LDA run on 5-layer stack of WS2 in AbA CaC AbA BcB CbC stacking, site letters run upward through the stack, cations lowercase and anions uppercase (remark: not checked against measurements) finished: mean electrostatic potential at layer 2's atoms minus layer 1's (from the bottom) = 90.5 mV, mean electrostatic potential at layer 3's atoms minus layer 2's (from the bottom) = -78.2 mV, mean electrostatic potential at layer 4's atoms minus layer 3's (from the bottom) = -79.0 mV, mean electrostatic potential at layer 5's atoms minus layer 4's (from the bottom) = -13.0 mV
rev-vdW-DF2 run on otherwise hydrogen-terminated Si(111) surface, band of the antisymmetric deformation of SiH3 bonded to Si (2 modes per cell) at the reacting site after the step SiH4(g) → SiH3* + H* (at two neighbouring top atoms (bare Si and bare Si)), simulation cell of 1.2 nm² (remark: not checked against measurements; the product may have lower forms) finished: infrared intensity (per cell, field normal to the surface) = 0.0 km/mol
HSE06 on r2SCAN geometries run on amorphous oxide with a metal composition of In:Ga:Zn = 1:1:4, O atom (bonded to 1 Ga and 3 Zn; 2.60 Å from the defect) at interstitial H (charge -1; as H on metal; nearest metals Ga at 1.6 Å, In at 2.2 Å, Zn at 2.5 Å, In at 3.4 Å and Ga at 3.5 Å) (remark: such values missed their lab check; a learned potential made the glass; usually not the lowest form at this charge; includes a lasting rearrangement of the glass) finished: quadrupole coupling C_Q of ¹⁷O = -1.71 MHz
r2SCAN+rVV10 run on wurtzite Al0.67Sc0.33N with In on 8.33% of the cation sites, stress-free, one quasi-random Al28Sc16In4N48 cell finished: density = 3.788 g/cm³, effective polar phonon frequency (perpendicular to c) = 593 cm-1, effective polar phonon frequency (along c) = 486 cm-1